- non-crystalline In–Ga–Zn oxide with [In]:[Ga]:[Zn] = 1:3:6, O atom (neighbours Zn at 1.90 Å (which has 4 O), Zn at 1.92 Å (4 O), Zn at 1.96 Å (4 O), Zn at 2.34 Å (4 O); 2.35 Å from the defect) at an O vacancy (charge 0; the missing O was bonded to 1 Ga and 3 Zn; nearest metals Zn at 1.5 Å, Ga at 1.6 Å, Zn at 2.0 Å, Zn at 2.7 Å and Zn at 3.5 Å): r2SCAN with a full core hole (remark: such values missed their lab check; a learned potential made the glass) shift of the onset of the O K-edge absorption (relative to the same atom without the defect) -0.19 eV, shift of the centroid of the O K-edge absorption (relative to the same atom without the defect) -0.20 eV
- non-crystalline In–Ga–Zn oxide with [In]:[Ga]:[Zn] = 1:1:2, O atom (neighbours Ga at 1.94 Å (which has 4 O), Zn at 2.00 Å (4 O), Zn at 2.02 Å (3 O), Zn at 2.04 Å (4 O); 2.5 Å from the defect) at an O vacancy (charge 0; the missing O was bonded to 2 In and 2 Zn; nearest metals Zn at 1.6 Å, In at 1.9 Å, In at 2.4 Å, Zn at 2.6 Å and Ga at 3.3 Å): r2SCAN with half a core hole (remark: such values missed their lab check; a learned potential made the glass) shift of the onset of the O K-edge absorption (relative to the same atom without the defect) -0.32 eV, shift of the centroid of the O K-edge absorption (relative to the same atom without the defect) -0.26 eV
- indium zinc oxide (amorphous, 1 In per 1 Zn), O atom (of a hydroxyl; neighbours Zn at 2.18 Å (which has 5 O), In at 2.24 Å (5 O), In at 2.25 Å (5 O); H at 0.986 Å; 0.99 Å from the defect) at interstitial H (charge +1; as a hydroxyl; nearest metals Zn at 2.3 Å, Zn at 2.3 Å, Zn at 2.6 Å, In at 2.6 Å and In at 2.8 Å): r2SCAN with a full core hole (remark: such values missed their lab check; a learned potential made the glass) shift of the onset of the O K-edge absorption (relative to the same atom without the defect) 1.66 eV, shift of the centroid of the O K-edge absorption (relative to the same atom without the defect) 1.10 eV
- non-crystalline In–Ga–Zn oxide with [In]:[Ga]:[Zn] = 2:3:1, O atom (neighbours Ga at 1.82 Å (which has 3 O), Zn at 1.97 Å (4 O), In at 2.26 Å (6 O); 1.74 Å from the defect) at an O vacancy (charge 0; the missing O was bonded to 1 In, 1 Ga and 1 Zn; nearest metals Ga at 1.4 Å, Zn at 2.0 Å, In at 2.0 Å, In at 3.3 Å and Zn at 3.4 Å): r2SCAN with a full core hole (remark: such values missed their lab check; a learned potential made the glass) shift of the onset of the O K-edge absorption (relative to the same atom without the defect) 0.46 eV, shift of the centroid of the O K-edge absorption (relative to the same atom without the defect) 0.41 eV
- non-crystalline In–Ga–Zn oxide with [In]:[Ga]:[Zn] = 2:1:3, O atom (neighbours Ga at 1.89 Å (which has 4 O), Zn at 1.96 Å (4 O), Zn at 2.07 Å (4 O), In at 2.38 Å (3 O); 3.18 Å from the defect) at an O vacancy (charge 0; the missing O was bonded to 2 In and 2 Zn; nearest metals In at 1.6 Å, Zn at 1.8 Å, In at 2.3 Å, Zn at 2.5 Å and Zn at 3.4 Å): r2SCAN with a full core hole (remark: such values missed their lab check; a learned potential made the glass) shift of the onset of the O K-edge absorption (relative to the same atom without the defect) -0.19 eV, shift of the centroid of the O K-edge absorption (relative to the same atom without the defect) 0.00 eV
- amorphous In-Ga-Zn oxide (In:Ga:Zn = 3:2:1), O atom (neighbours Ga at 1.85 Å (which has 4 O), In at 2.19 Å (6 O), In at 2.22 Å (4 O); 3.24 Å from the defect) at an O vacancy (charge 0; the missing O was bonded to 3 In and 1 Zn; nearest metals In at 1.9 Å, Zn at 1.9 Å, In at 2.1 Å, In at 3.2 Å and Zn at 3.5 Å): r2SCAN with half a core hole (remark: such values missed their lab check; a learned potential made the glass; it may ionize in a larger cell) shift of the onset of the O K-edge absorption (relative to the same atom without the defect) -0.30 eV, shift of the centroid of the O K-edge absorption (relative to the same atom without the defect) -0.07 eV
- gallium zinc oxide (amorphous, 1 Ga per 5 Zn), O atom (neighbours Ga at 1.83 Å (which has 4 O), Zn at 1.92 Å (4 O), Zn at 2.03 Å (4 O), Zn at 2.14 Å (3 O); 2.46 Å from the defect) at an O vacancy (charge 0; the missing O was bonded to 1 Ga and 2 Zn; nearest metals Zn at 1.6 Å, Zn at 1.6 Å, Ga at 2.4 Å, Zn at 2.7 Å and Zn at 2.8 Å): LAK with a full core hole on r2SCAN geometries (remark: such values missed their lab check; a learned potential made the glass) shift of the onset of the O K-edge absorption (relative to the same atom without the defect) -0.30 eV, shift of the centroid of the O K-edge absorption (relative to the same atom without the defect) -0.17 eV
- non-crystalline In–Ga–Zn oxide with [In]:[Ga]:[Zn] = 2:1:2, O atom (of a hydroxyl; neighbours Ga at 1.98 Å (which has 4 O), In at 2.24 Å (5 O), In at 2.31 Å (6 O); H at 1.031 Å; 1.03 Å from the defect) at interstitial H (charge +1; as a hydroxyl; nearest metals In at 2.6 Å, In at 2.7 Å, Ga at 2.7 Å, In at 2.8 Å and In at 3.0 Å): r2SCAN with half a core hole (remark: such values missed their lab check; a learned potential made the glass) shift of the onset of the O K-edge absorption (relative to the same atom without the defect) 1.48 eV, shift of the centroid of the O K-edge absorption (relative to the same atom without the defect) 1.54 eV
- non-crystalline In–Ga–Zn oxide with [In]:[Ga]:[Zn] = 4:1:1, O atom (neighbours Ga at 1.86 Å (which has 4 O), Zn at 2.02 Å (4 O), In at 2.24 Å (5 O), In at 2.43 Å (6 O); 2.14 Å from the defect) at an O vacancy (charge +2; the missing O was bonded to 2 In and 1 Ga; nearest metals In at 2.0 Å, Ga at 2.1 Å, In at 2.7 Å, Zn at 3.1 Å and Ga at 3.1 Å): r2SCAN with a full core hole (remark: such values missed their lab check; a learned potential made the glass) shift of the onset of the O K-edge absorption (relative to the same atom without the defect) 0.09 eV, shift of the centroid of the O K-edge absorption (relative to the same atom without the defect) -0.48 eV
- indium gallium oxide (amorphous, 2 In per 1 Ga), O atom (of a hydroxyl; neighbours In at 2.13 Å (which has 5 O), In at 2.14 Å (6 O); H at 0.977 Å; 0.98 Å from the defect) at interstitial H (charge +1; as a hydroxyl; nearest metals In at 2.6 Å, In at 2.8 Å, In at 2.8 Å, Ga at 3.3 Å and In at 3.6 Å): r2SCAN with a full core hole (remark: such values missed their lab check; a learned potential made the glass) shift of the onset of the O K-edge absorption (relative to the same atom without the defect) 1.31 eV, shift of the centroid of the O K-edge absorption (relative to the same atom without the defect) 0.92 eV
- indium gallium oxide (amorphous, 1 In per 5 Ga), O atom (neighbours Ga at 1.79 Å (which has 4 O), In at 2.00 Å (4 O); 2.5 Å from the defect) at an O vacancy (charge +2; the missing O was bonded to 4 Ga; nearest metals Ga at 2.2 Å, Ga at 2.3 Å, Ga at 3.1 Å, Ga at 3.1 Å and Ga at 3.1 Å): LAK with a full core hole on r2SCAN geometries (remark: such values missed their lab check; a learned potential made the glass; includes a lasting rearrangement of the glass) shift of the onset of the O K-edge absorption (relative to the same atom without the defect) -2.09 eV, shift of the centroid of the O K-edge absorption (relative to the same atom without the defect) -0.37 eV
- low-density amorphous InGaZnO4 (4.75 g/cm³), O atom (neighbours Ga at 1.77 Å (which has 4 O), Ga at 1.79 Å (4 O); 2.46 Å from the defect) at an O vacancy (charge 0; the missing O was bonded to 1 In, 2 Ga and 1 Zn; nearest metals Ga at 1.6 Å, In at 2.1 Å, Ga at 2.2 Å, Zn at 2.5 Å and Ga at 2.9 Å): LAK with a full core hole on r2SCAN geometries (remark: such values missed their lab check; a learned potential made the glass) shift of the onset of the O K-edge absorption (relative to the same atom without the defect) -1.08 eV, shift of the centroid of the O K-edge absorption (relative to the same atom without the defect) -0.27 eV